| Formula | Symmetry | System | Method | Remark | Result |
|---|---|---|---|---|---|
| Ba4MgAg2 | P63/mmc | neutral Ba vacancy (6-fold site), 42-atom cell, from the pure elements | HSE06 | doubtful: it includes the strain energy of another functional's geometry | defect formation energy 0.49 eV |
| tritin tetraoxide | No. 14 | Tl_Sn (3-fold site), 1 of 12 replaced | optB88-vdW | doubtful: it includes the strain energy of another functional's geometry | ΔE_sub 2.20 eV |
| GaFe₈Sc₃ | No. 160 | Pt_Fe (site 2 of 4), 12.5% Pt doping | PBEsol | - | cell length a 4.799 Å; lattice constant c 24.38 Å; average distance from the dopant site to its 6 nearest neighbors 2.548 Å; change in cell volume per atom 3.982 % |
| K2NiF4-type calcium orthosilicate | No. 139 | Ag_Ca, 1 of 10 replaced | LDA | - | total magnetic moment per cell 0.990 μB; largest single-site spin moment (m_max) 0.265 μB |
| ZnCu₆Pd | No. 187 | Ag_Zn, 1 of 6 replaced | PBEsol | - | ΔE_sub 0.54 eV |
| Nb₃TaAs₂P₂ | No. 5 | Pb_As (site 2 of 2), 1 of 8 replaced | r²SCAN | - | ΔE_sub 3.55 eV |
| NbTi₅C₂N₄ | No. 156 | neutral Nb_Ti (site 4 of 5), 48-atom simulation cell | r²SCAN | doubtful: the cells may differ in a second way, such as a distortion that only some of them made, so their differences needn't come from the stated change | electronic DOS in a window of about ±0.4 eV centered on the Fermi energy 0.319 states/eV per atom |
| Ni₂LaMgAs₂ | No. 164 | (112̄0) face, thickness t = 8.2 Å | LDA | - | vacuum work function 4.03 eV |